[r2SCAN+rVV10] trigonal PtS2 (0001) on cubic ZnGa2O4 (111): work of separation = 0.818 J/m², shortest distance across = 2.23 Å, interface dipole = -0.289 eV
[HSE06+SOC] In0.5Ga0.5As0.0625Sb0.9375/InAlSb (6.25% In) heterojunction on In0.125Al0.875Sb(001): electron barrier from the first layer into the second = 0.777 eV, hole barrier from the first layer into the second = 0.458 eV, computed first layer's gap = 0.239 eV, computed second layer's gap = 1.47 eV
[r2SCAN+rVV10] fcc Pt (111) on α2-Ti3Al (10-10), lattice match 3: work of separation = 6.15 J/m², shortest distance across = 2.55 Å, contact potential = 2.32 eV
[DD-r2SCANH with spin-orbit coupling] inverse spinel Mg2O4Sn (Imma): excess of the least direct gap over the band gap by DD-r2SCANH = 0.00 eV
[r2SCAN+rVV10 with HSE06 band edges] P-4m2 AlInP2(112) [zincblende (110)] on I41/amd HfSiO4(101): valence offset (film less substrate) = 2.72 eV, conduction offset (film less substrate) = -2.38 eV
[r2SCAN+rVV10] rock-salt MgO (100) on cubic MgRh2O4 (110), lattice match 2: work of separation = 1.33 J/m², shortest distance across = 2.08 Å, interface dipole = -0.611 eV
[HSE06+SOC] In0.3125Ga0.6875As0.375Sb0.625/AlAs0.125Sb0.875 on InAs(001): electron barrier from the first layer into the second = 0.824 eV, hole barrier from the first layer into the second = 0.364 eV, computed first layer's gap = 0.308 eV, computed second layer's gap = 1.50 eV
[r2SCAN+rVV10] rutile IrO2 (100) on tetragonal TiH2 (112): work of separation = 4.40 J/m², shortest distance across = 1.67 Å, contact potential = 2.73 eV
[r2SCAN+rVV10] fcc Pt (111) on rhombohedral RhF3 (01-12) (remark: this method failed a lab check: work of separation): work of separation = 1.08 J/m²
[r2SCAN+rVV10 with HSE06 band edges] cubic KMgF3 (100)/cubic SrN2O6 (100) interface: valence offset (film less substrate) = -1.13 eV, conduction offset (film less substrate) = 2.88 eV
[r2SCAN+rVV10] tetragonal ZnF2 (110) on cubic CaTe (100): work of separation = 0.808 J/m², shortest distance across = 2.05 Å, interface dipole = 1.39 eV
[r2SCAN+rVV10 with HSE06 band edges] C15 ZrW2 (110) on cubic PbSe (110) (remark: this method failed a lab check: a barrier's change between two metals on one substrate): hole barrier = 0.548 eV